According to r²SCAN, berthierite (FeSb2S4) (T = 300 K) has a lattice thermal conductivity along the a axis within a single 100 nm grain of 0.67 W/m·K, a b-axis lattice thermal conductivity of a single 100 nm grain of 2.0 W/m·K and a single-grain lattice thermal conductivity κ_l (c axis, 100 nm grain) of 0.50 W/m·K.
According to r²SCAN+rVV10, Sn3Se4 [R-3m] (at 300 K) has a median heat-carrier MFP of 13 nm, a median group velocity of heat-carrying phonons of 1.5 km s⁻¹ and a median heat-carrier lifetime of 8.0 ps.
According to r²SCAN, NiAs-type TiSe [P63/mmc] has a distance between the nearest titanium and selenium atoms of 2.63 angstrom.
According to r²SCAN+SOC, holes in La3 O3 Sb1 [#12] (remark: The undoped crystal's own electrons and holes change the coefficient by 10 μV/K or more up to 10¹⁸ per cm³ at 900 K, and the second set's often at heavier doping and lower temperature too. Those values hang on the gap, and on giving electrons and holes the same relaxation time. r2SCAN usually makes a gap too narrow. HSE06 gives these bands a gap of 1.26 eV) has a 600 K Seebeck coefficient when doped to 1e+18 carriers per cubic centimeter of 644 uV/K, a 600 K Seebeck coefficient when doped to 1e+19 carriers per cubic centimeter of 446 uV/K, a 600 K Seebeck coefficient when doped to 1e+20 carriers per cubic centimeter of 253 uV/K and a 600 K Seebeck coefficient when doped to 1e+21 carriers per cubic centimeter of 69 uV/K.